The band of the rock of CH3 bonded to N (mixed with the antisymmetric N-C stretch of CH3 bonded to N; the 3rd highest in wavenumber of 3 such; one mode per cell) at the reacting site after the step Zn-O-H* + Hf(NMe2)4 → Zn-O-Hf(NMe2)3* + HNMe2 (earlier: ZnMe2 binds at O-H and loses Me as CH4, then H2O replaces the grafted group's Me with OH, releasing CH4) on α-cristobalite SiO2(101) with 4.9 single silanols per nm² (1.6 nm² cell) was studied in r²SCAN+rVV10 (remark: not checked against measurements; the product may have lower forms), where its IIR per cell (E ⊥ surface) equals 0.2 km/mol. An In atom (neighbours O at 2.02, 2.07, 2.10, 2.20 and 2.30 Å; nearest metal Ga at 3.01 Å; 2.72 Å from the defect) at an O vacancy (charge +2; the missing O was bonded to 3 In and 1 Ga; nearest metals Ga at 2.3 Å, In at 2.3 Å, In at 2.4 Å, In at 2.7 Å and Ga at 2.9 Å) in amorphous In-Ga oxide (In:Ga = 1:2) was studied in LAK on r²SCAN geometries (remark: such values missed their lab check, which had only other elements; a learned potential made the glass; the sign means little, as η is near 1), where its nuclear quadrupole interaction constant C_Q(¹¹⁵In) equals 346 MHz and its ηQ equals 0.92. Within PBEsol on r²SCAN geometries, a Cu_Os center in cubic AlOs [Pm3̄m] (chemical potentials bounded by the elemental phases or spontaneous vacancy formation, competing compounds not considered) (remark: not checked against measurements) is found to have a solution energy of Cu under Os-rich conditions, relative to bulk Cu of 0.06 eV and a solution energy of Cu under Al-rich conditions, relative to bulk Cu of -0.64 eV. Within transition-state theory on rev-vdW-DF2//r²SCAN+rVV10, the reaction C2H5* → H* + C2H4(g) (β-hydride elimination; the group's β H atom goes to a surface P atom that is bonded to its site) at two bonded surface atoms (Ga-C2H5 and bare P) on otherwise uncovered (110) surface of GaP (1.25 nm² surface cell) (remark: not checked against measurements) is found to have a log₁₀ of the first-order rate constant for barrier crossing at 400 °C, in s⁻¹ of 5.0, a log₁₀ of the first-order rate constant for barrier crossing at 550 °C, in s⁻¹ of 6.4 and a log₁₀ of the first-order rate constant for barrier crossing at 700 °C, in s⁻¹ of 7.3. HCOO adsorbed on the Mo(321) surface with 2.4 preadsorbed Cp ligands per nm² (surface cell area 1.67 nm²) was studied in rev-vdW-DF2 (remark: the layer has a lower arrangement that the search missed), where its Bader net charge Q_ads equals -1.39 e, its change in work function due to adsorption equals 0.05 eV and its highest harmonic wavenumber of the adsorbate equals 2952 1/cm. Within r²SCAN+rVV10, a vacuum-separated ZrO₂ (001) slab containing 6 cation layers and constructed from the monoclinic structure (space group P21/c) (bare 2×1 supercell of 54 Å² with 1 La substituting for Zr and 1 interstitial H, dopants in the surface cation layer) (remark: not checked against measurements) is found to have a dissolution energy of hexagonal La₂O₃ together with H₂O (displaced host cations form monoclinic ZrO₂) of -2.043 eV per La and a change in the vacuum level difference across the slab relative to the undoped slab (surface closer to the dopants minus surface farther away) of -1.06 eV. sphalerite-type ZnS with Cd occupying 4.17% of the cation sublattice (stress-free, Zn₄₆Cd₂S₄₈ SQS supercell, one configuration) was studied in DFT (LDA) (remark: not checked against measurements), where its energy relative to the wurtzite phase equals -6.7 meV per formula unit. gaseous Mo(CO)5(py) (name: pentacarbonyl(pyridine)molybdenum) was studied in binary-encounter-Bethe (BEB) theory on Hartree-Fock orbitals with an ωB97M-V threshold (remark: not checked against measurements; its ionization threshold is unsure), where its Maxwellian electron-impact ionization rate coefficient at Te = 2 eV equals 1.5e-15 m³/s, its Maxwellian electron-impact ionization rate coefficient at Te = 3 eV equals 7.9e-15 m³/s, its Maxwellian electron-impact ionization rate coefficient at Te = 5 eV equals 4e-14 m³/s and its Maxwellian electron-impact ionization rate coefficient at Te = 10 eV equals 1.9e-13 m³/s. Li on Ta's site in Ta [Im-3m] was studied in DFT-r2SCAN, where its partial charge on lithium from Bader analysis equals 0.82 e, its magnetic moment on the Li atom equals 0 μ_B, its trace of the relaxation volume tensor equals -2.9 Å3 and its shortest Li-Ta interatomic distance equals 2.86 Å. Within DFT (LDA), polar orthorhombic (Pca21) ZrO2 with Ba on 3.12% of the cation sites and W on 3.12% of the cation sites (stress-free, one quasi-random Zr30BaWO64 cell, single domain, axis 1 the long one and 3 along the polarization as counted from fluorite) (remark: not checked against measurements; uncertain, as one strain is very soft) is found to have a piezoelectric coefficient d33 of -4.8 pm/V, a piezoelectric coefficient d31 of -2.8 pm/V, a piezoelectric coefficient d32 of -1.7 pm/V, a piezoelectric coefficient d15 of -2.3 pm/V and a piezoelectric coefficient d24 of 10.8 pm/V. An O atom (bonded to 2 In and 2 Zn at 1.90 to 2.15 Å) in amorphous In-Ga-Zn oxide (In:Ga:Zn = 5:1:3) (defect-free, quenched sample 6) was studied in LAK on r²SCAN geometries (remark: such values missed their lab check; a learned potential made the glass), where its ¹⁷O quadrupole coupling constant (C_Q) equals -1.84 MHz. the AB-type thermal ALD process for Ir on Ir(100) (A = [Ir(cod)(EtCp)], B = O₃) (doses: 10 Pa for 2 s then 100 Pa for 10 s, with 5 s purges, cod: 1,5-cyclooctadiene) was studied in a mean-field microkinetic model on rev-vdW-DF2 (worse than guessing on published processes) (remark: this model missed its lab check; the model has no sink for the precursor's carbon, so any that stays limits growth; no growth of Ir, with solid IrO2 favoured; that may be false, as this functional puts deposition too far uphill), where its net Ir gain per ALD cycle at a substrate temperature of 100 °C equals 0.00 atoms/nm² and its net Ir gain per ALD cycle at a substrate temperature of 200 °C equals 0.00 atoms/nm².